the intermediate in the aqueous cleavage of the Si-H bond of SiH2(GeH3)-H (a cluster model of SiGe) by F⁻ with NH4⁺, 3 further explicit waters, etchant at 1 mol/L, its parts already together, associative path; at this point: adduct; ωB97M-V/SMD//B3LYP-D4; Si-H Wiberg bond order (bond to the leaving group): 0.90; intrinsic atomic orbital charge on the central Si: 0.72 e; intrinsic atomic orbital charge on the leaving H: -0.19 e; Si-F Wiberg bond order (new bond): 0.33
Si(100)-(2×1), with one H on each dimer atom, band of the bend of CH bonded to two C and Hf (mixed with the C-C stretch of CH bonded to two C and Hf; the 3rd highest in wavenumber of 6 such; 6 modes per cell) at the reacting site after the step Si-H* + Hf(MeCp)2Me(OMe) → Si-Hf(MeCp)2(OMe)* + CH4, 1.2 nm² cell; DFT-PBEsol (remark: not checked against measurements; the product may have lower forms); infrared intensity (per cell, field normal to the surface): 5.8 km/mol
a single Nb adatom at a close-packed step of Nb(110); transition-state theory on PBEsol (remark: the same calculation in r2SCAN+rVV10 missed its lab check on barriers); rate per path of hopping on the terrace (25 °C): 8.1e+07 s⁻¹; rate per path of hopping on the terrace (100 °C): 5.8e+08 s⁻¹; rate per path of hopping on the terrace (250 °C): 5.5e+09 s⁻¹; rate per path of hopping on the terrace (400 °C): 1.9e+10 s⁻¹
transition state of the gas-phase protolysis TiCpCl3 + HCOOH → Ti(HCOO)Cl3 + CpH, on the singlet potential energy surface; ωB97X-D3(BJ); magnitude of the imaginary frequency: 1453 cm-1; total Hirshfeld charge on the first reactant's atoms: -0.04 e
MoO$_2$(C$_2$H$_5$)$_2$···Zn(C$_2$H$_5$)Cl product complex formed by gas-phase ligand exchange between MoO$_2$(C$_2$H$_5$)Cl and Zn(C$_2$H$_5$)$_2$, spin multiplicity 1; ωB97M-V//ωB97X-D3(BJ) (ωB97X-V for some structures) (remark: not checked against measurements); enthalpy at 298 K relative to the separated reactants: -107.3 kJ/mol
monoclinic ZrO$_2$, Zr-site Ir (Ir$_{Zr}$), charge 0, spin 1/2, about C1 symmetry, nucleus: O with 1 Ir at 2.07 Å and 3 Zr at 2.19 to 2.32 Å, 2.07 Å from the atom with the most spin; DFT-HSE06; principal ¹⁷O hyperfine value (smallest in size): -1.11 MHz; principal ¹⁷O hyperfine value (middle in size): -3.31 MHz; principal ¹⁷O hyperfine value (largest in size): -27.9 MHz; core-polarization part of the isotropic ¹⁷O hyperfine coupling: 5.43 MHz
HfSiO$_4$ (I4$_1$/amd, tetragonal), Hf-site Bi (Bi$_{Hf}$), charge 0, spin 1/2, about D2d symmetry, nucleus: Bi with 8 O at 2.21 to 2.35 Å, part of the defect and with the most spin; DFT-HSE06; net spin on the atom (in its Voronoi cell): 0.268 electrons; net s spin on the atom (in its PAW sphere): 0.319 electrons; net p spin on the atom (in its PAW sphere): -0.021 electrons; net d spin on the atom (in its PAW sphere): -0.001 electrons
3C-SiC (F$\bar{4}$3m, cubic), Al–B defect pair (Al$_{Si}$–B$_{Si}$), 3C polytype, charge -1, spin 1/2, about Cs symmetry, nucleus: Al with 4 C at 1.96 to 2.12 Å, part of the defect, 2.12 Å from the atom with the most spin; DFT-HSE06 (remark: the isotropic part lacks core polarization); principal ²⁷Al hyperfine value (smallest in size): 13.0 MHz; principal ²⁷Al hyperfine value (middle in size): -32.1 MHz; principal ²⁷Al hyperfine value (largest in size): -32.1 MHz
the reaction NiCl2* → NiCl* + Cl* on Si-terminated NiSi2(111) precovered with 7.8 H per nm², 1.15 nm² cell; r²SCAN+rVV10//rev-vdW-DF2 (remark: the same calculation in rev-vdW-DF2 missed its lab check on clean surfaces' barriers; the layer rearranges into a higher form than its reference, and a lower one may exist); energy of the transition state relative to the gas-phase reactant: -1.60 eV; energy of the transition state less that on the clean surface, both relative to the gas: 1.24 eV
hydroxylated β-Ga2O3(010), with 5.8 terminal OH and 5.8 bridging OH per nm², O atom (in CH3O; bonded to C, and to Ga of the surface; accepting an H bond from O) of the adsorbed product of the step OH* + MeOH → OMe* + H2O, coverage 0.73 per nm²; HSE06 ΔSCF on r²SCAN+rVV10 geometries (remark: its lab check passed, but had no case like this; the product may have lower forms); core-level O 1s binding energy (from the vacuum level of the adsorbate-free surface, calibrated to one measured line): 536.19 eV; core-level O 1s binding-energy shift (relative to the substrate's own line): 0.44 eV
clean Rh(111), ordered monolayer of the phosphonic acid C2H7O3P (R-PO(OH)2 → RPO3H* + ½ H2, R = ethyl), 3.22 molecules/nm², 1 per cell; rev-vdW-DF2 (remark: this kind of calculation missed its lab check); monolayer thickness (from the uncoated surface's top atom to the molecules', not counting H): 4.5 Å
Si–N bond-breaking reaction of Si(NHSiH$_3$)(OH)$_2$-NHSiH$_3$ (a cluster representing silicon nitride) with HF and HCl in water, associative mechanism, 3 additional explicit waters, preformed etchant complex at 1 mol/L; PBE0-D3(BJ)/SMD//B3LYP-D4 (remark: this method missed its lab check); Gibbs energy of the reactant complex relative to the separated reactants (25 °C): -3.1 kJ/mol; Gibbs energy of the first transition state relative to the separated reactants (Si-F forms and 3 H transfers, 25 °C): 28.4 kJ/mol; Gibbs energy of the intermediate relative to the separated reactants (adduct, 25 °C): -18.2 kJ/mol; Gibbs energy of the second transition state relative to the separated reactants (Si-N breaks, 25 °C): -5.3 kJ/mol; Gibbs energy of the product complex relative to the separated reactants (25 °C): -68.4 kJ/mol
zinc-blende GaP (F$\bar{4}$3m, cubic), Te–vacancy defect pair (Te$_{P}$–V$_{P}$), charge +1, spin 1/2, about C1 symmetry, nucleus: Ga with 3 P at 2.36 to 2.44 Å and 1 Ga at 2.70 Å, 3.74 Å from the atom with the most spin; DFT-HSE06 (remark: this charge is never the stable one; the isotropic part lacks core polarization); isotropic ⁶⁹Ga hyperfine coupling a: 242 MHz; axial ⁶⁹Ga hyperfine coupling b (A∥ = a + 2b): 13.4 MHz
amorphous indium gallium zinc oxide with an atomic ratio of In:Ga:Zn = 2:3:1, Zn atom (bonded to 5 O; 3.92 Å from the defect) at an O vacancy (charge 0; the missing O was bonded to 1 In and 2 Ga; nearest metals Ga at 1.5 Å, In at 1.9 Å, Ga at 2.4 Å, Ga at 3.3 Å and Ga at 3.7 Å); DFT-r2SCAN (remark: such values missed their lab check; a learned potential made the glass); quadrupole coupling C_Q of ⁶⁷Zn: 14.0 MHz; field-gradient asymmetry η: 0.62
O/Ir(111) at θ = 1/4 ML, fcc hollow sites, (2×2), band of the bend of CH bonded to two C and Ru (mixed with the C-C stretch of CH bonded to two C and Ru; the 4th highest in wavenumber of 7 such; one mode per cell) at the reacting site after the step RuCp2 → C10H9Ru* + H* (RuCp2 dissociates at a C-H bond of a ring), cell area 1.0 nm²; rev-vdW-DF2 (remark: not checked against measurements; the product may have lower forms); infrared intensity (per cell, field normal to the surface): 0.1 km/mol
OsAl (Pm$\bar{3}$m, cubic), unsupported 0.43-nm-thick nanosheet with (111) faces, made, 5 atomic layers thick, Al-terminated top and bottom, current in the [1$\bar{2}$1] direction at 300 K; DFT-r2SCAN (remark: not checked against measurements; magnetic here, unlike the bulk, perhaps spuriously; functionals differ widely on its moments); ballistic conductance per width: 5.20 G₀/nm; ballistic conductance per cross-sectional area: 0.932 ×10¹⁵ S/m²; ratio to the bulk's ballistic conductance per area: 0.683; ratio to the bulk's conductivity (at the same constant relaxation time): 0.435; share of the ballistic conductance in the majority spin channel: 45 %